| formula | symmetry | case | method | remark | result |
|---|---|---|---|---|---|
| (11-20) Ti4C2AsP surface | P-6m2, No. 187 | slab thickness = 7.8 Å | HSE06 | - | near-Fermi-level density of states (DOS, window half-width ≈ 0.2 eV) 0.283 states/eV per atom |
| Ti4CuNiAl6 | P-3m1 | - | HISS | - | net magnetization 0.43 μB per atom |
| LaPtAuSi2 | P4/nmm | (100) surface, 10.8 Å film | r2SCAN+SOC | - | near-Fermi-level density of states (DOS, window half-width ≈ 0.2 eV) 0.474 states/eV per atom |
| (001) FeAs4 surface | C2/m, No. 12 | slab thickness = 13.9 Å | rev-vdW-DF2 | - | near-Fermi-level density of states (DOS, window half-width ≈ 0.2 eV) 0.418 states/eV per atom |
| PdAuCuSn4 | P2/m | - | HSE06 | - | near-Fermi-level density of states (DOS, window half-width ≈ 0.4 eV) 0.323 states/eV per atom; ΔH_mix relative to Pd2CuSn4 (R-3m) and Au2CuSn4 (R-3m) -1.888 meV/atom |
| Mg5Al9 | R-3m, No. 166 | point defect Mg_Al⁰ (site 2 of 3), periodic cell with 56 atoms | HSE06 | - | near-Fermi-level density of states (DOS, window half-width ≈ 0.4 eV) 0.366 states/eV per atom |
| (110) NiCuAl2 surface | Fm-3m, No. 225 | slab thickness = 8.2 Å | LDA | - | electron work function 4.91 eV |
| YTaCo4B4 | P4/mmm, No. 123 | point defect V_Ta⁰, supercell size: 40 atoms, reference: pure elements | rev-vdW-DF2 | doubtful: it includes the strain energy of another functional's geometry | defect formation enthalpy ΔHf 3.98 eV |
| Hf2ZrCoCu2Al3 | Amm2, No. 38 | - | PBEsol+DMFT | - | largest lasting magnetic moment of any d shell in the paramagnetic regime 0.128 Bohr magnetons; largest instantaneous d-shell magnetic moment 1.388 Bohr magnetons; effective mass enhancement 1.069 |
| MgZn3La4Sn4 | C2/m, No. 12 | - | r2SCAN | - | average volume per atom 27.1 A^3/atom |
| EuNiGe3 | I4mm, No. 107 | point defect V_Ni⁰, supercell size: 25 atoms, reference: pure elements | PET-OMat-S (machine-learned potential) | - | defect formation enthalpy ΔHf 1.71 eV |
| Ir5Pd | P-3m1 | (10-10) surface, 9.4 Å film | r2SCAN | - | ⟨dNN⟩ 2.646 Å; separation of the film's two opposite outermost atomic planes 8.344 Å; shortest interatomic distance 2.605 Å |